DFT results

DFT-r2SCAN predicts that YFe₂GaC [Cmcm] has a d ln M/d ln V of 1.25 and a bulk modulus B of 126 GPa.
DFT-r2SCAN predicts that ScMn₂ [Fd3̄m] has a d ln M/d ln V of 0.88 and a bulk modulus B of 62.6 GPa.
DFT-r2SCAN predicts that Mg₂MnAl₃S₈ [R3̄m] has a d ln M/d ln V of 0.39 and a bulk modulus B of 84.3 GPa.
DFT-r2SCAN predicts that MoNi₆Au [P4/mmm] has a d ln M/d ln V of 15.0 and a bulk modulus B of 222 GPa.